Computed values

Sc3Mg2Hf2 in No. 65 was studied in DFT-r2SCAN, where its unsigned quadrupole coupling constant (QCC) of Hf equals 738 MHz and its maximum hafnium nuclear quadrupole resonance (NQR) frequency equals 148 MHz.

Ti4V2Al3N3 in No. 15 was studied in DFT-r2SCAN, where its 2p orbital population per N atom (occupied states) equals 4.1 and its centroid of the occupied N 2p PDOS (EF = 0) equals -5.84 eV.

Within DFT-r2SCAN, Ca10(PO4)6Te in P-3 is found to have a K0 of 88 GPa.

Tl2HfCl2F4 in No. 12 was studied in r²SCAN+rVV10, where its ΔHf equals -2.72 eV per atom.

Within DFT-HSE06, RbAgMnSe2 in Cmme is found to have a calculated smallest valence-to-conduction band separation at the same k-point of 2.69 eV.

Pd5AuIn2 in No. 55 was studied in DFT-r2SCAN, where its intraband plasma frequency equals 4.51 eV, its RMS Fermi velocity equals 6.35 ×10⁵ m/s, its ρ0λ product equals 16.5 ×10⁻¹⁶ Ω m², its minimum plasma energy ħω_p equals 4.16 eV, its maximum plasma frequency equals 4.86 eV and its resistivity–mean free path product along the best axis equals 15.2 ×10⁻¹⁶ Ω m².

CsLiBeH4 in No. 11 was studied in r²SCAN + spin-orbit coupling, where its valence-band spin splitting Δv equals 0.00 meV, its VB spin-splitting coefficient α equals 0.00 eV Å, its spin splitting ΔCB equals 0.00 meV and its SOC-induced spin-splitting parameter α (conduction band) equals 0.00 eV Å.

Sc2AgAu4Al in No. 166 was studied in DFT-r2SCAN, where its mean Sc Bader volume equals 10.4 Å3, its mean Ag Bader volume equals 17.7 Å3, its mean Au Bader volume equals 23.9 Å3 and its mean Al Bader volume equals 8.4 Å3.